First-principles data

Rh atom dissolved interstitially in amorphous ZnSnO3, midgap Fermi level / DFT-r2SCAN (remark: not checked against measurements; a learned potential made the glass) / most stable charge state: 3 e
AlP (F-43m), Al-site Zn in the core of the 30° Al-core Shockley partial, Burgers vector 1/6⟨112⟩, line along ⟨110⟩, glide plane (111), core structure: glide set, with its core atoms paired along the line, one defect per 15.5 Å of line / HSE06 on r²SCAN geometries (remark: not checked against measurements) / most stable charge state at the dislocation core with the Fermi level 55% of the way up the gap: 1 e / stable q (bulk site, EF 55% of the way from VBM to CBM): -1 e / ε(0/-1) − E_VBM in the bulk: 0.19 eV
InP (F-43m), P-site In in the core of the 90° P-core Shockley partial, Burgers vector 1/6⟨112⟩, line along ⟨110⟩, glide plane (111), core structure: glide set, with the double-period reconstruction, one defect per 16.7 Å of line / HSE06 on r²SCAN geometries (remark: not checked against measurements) / equilibrium charge state q at the dislocation core for EF = E_VBM + Eg/2: 0.00 e / equilibrium charge state q in the bulk for EF = E_VBM + Eg/2: 1 e / charge transition level ε(0/-1) at the dislocation core, relative to the bulk VBM: 0.99 eV / charge transition level ε(-1/-2) at the dislocation core, relative to the bulk VBM: 1.11 eV / ε(+2/+1) − E_VBM in the bulk: 0.18 eV / ε(+1/0) − E_VBM in the bulk: 0.73 eV
In atom dissolved interstitially in amorphous Ta3N5, midgap Fermi level / DD-PBE0 on r²SCAN geometries (remark: not checked against measurements; a learned potential made the glass) / most stable charge state: 3 e
additional Ni atom in carbon-doped oxide (SiCOH) with one methyl per Si atom, midgap Fermi level / DFT-r2SCAN (remark: not checked against measurements; the glass is a bond-switching model; a higher charge may be more stable) / most stable charge state: 1 e
additional Au atom in carbon-doped oxide (SiCOH) with one methyl per Si atom, midgap Fermi level / DFT-r2SCAN (remark: not checked against measurements; the glass is a bond-switching model) / most stable charge state: 0.00 e
an extra Y atom in porous organosilicate glass (SiCOH) with two methyl groups to three Si, Fermi level at mid-gap / DD-PBE0 on r²SCAN geometries (remark: not checked against measurements; the glass is a bond-switching model; a higher charge may be more stable) / most stable charge state: 1 e
an extra Sr atom in amorphous sp²-bonded BN, Fermi level at mid-gap / PBEsol on r²SCAN geometries (remark: not checked against measurements; the glass is a bond-switching model) / most stable charge state: 2 e
SiC (P63mc), interstitial Na at the core of the basal 90° Shockley partial dislocation with C core atoms, 4H polytype, Burgers vector 1/3⟨1-100⟩, line along ⟨11-20⟩, glide plane (0001), core structure: glide set, with the single-period reconstruction, one defect per 12.3 Å of line / HSE06 on r²SCAN geometries (remark: not checked against measurements) / equilibrium charge state q at the dislocation core for EF = E_VBM + Eg/2: 1 e / equilibrium charge state q in the bulk for EF = E_VBM + Eg/2: 1 e / charge transition level ε(+1/0) at the dislocation core, relative to the bulk VBM: 2.07 eV / charge transition level ε(0/-1) at the dislocation core, relative to the bulk VBM: 2.23 eV
an extra Ge atom in amorphous TiO2, Fermi level at mid-gap / HSE06 on r²SCAN geometries (remark: not checked against measurements; a learned potential made the glass) / most stable charge state: 4 e
calcium interstitial in hydrogenated SiCN glass, 21 at.% hydrogen, midgap Fermi level / r²SCAN+rVV10 on r²SCAN geometries (remark: not checked against measurements; the glass is a bond-switching model; no lower charge was tried; the guest binds to a flaw of the glass in some cells) / most stable charge state: 0.00 e
Si (Fd-3m), Zr interstitial at the perfect 60° dislocation, Burgers vector 1/2⟨110⟩, line along ⟨110⟩, glide plane (111), core structure: glide set, with a 5/7 ring and its core atoms paired along the line, one defect per 15.4 Å of line / HSE06 on r²SCAN geometries (remark: not checked against measurements) / equilibrium charge state q at the dislocation core for EF = E_VBM + Eg/2: 1 e / equilibrium charge state q in the bulk for EF = E_VBM + Eg/2: 1 e / charge transition level ε(+1/0) at the dislocation core, relative to the bulk VBM: 0.59 eV / ε(+3/+2) − E_VBM in the bulk: 0.01 eV / ε(+2/+1) − E_VBM in the bulk: 0.16 eV / ε(+1/0) − E_VBM in the bulk: 0.95 eV
Ir atom dissolved interstitially in amorphous La2Si2O7, midgap Fermi level / HSE06 on r²SCAN geometries (remark: not checked against measurements; a learned potential made the glass) / most stable charge state: 1 e
Sn atom dissolved interstitially in amorphous Ta2O5, midgap Fermi level / PBEsol on r²SCAN geometries (remark: not checked against measurements; a learned potential made the glass) / most stable charge state: 2 e
Ga atom dissolved interstitially in amorphous Zn2SiO4, midgap Fermi level / HSE06 on r²SCAN geometries (remark: not checked against measurements; a learned potential made the glass) / most stable charge state: 3 e
Co atom dissolved interstitially in amorphous LaAlO3, midgap Fermi level / HSE06 on r²SCAN geometries (remark: not checked against measurements; a learned potential made the glass) / most stable charge state: 2 e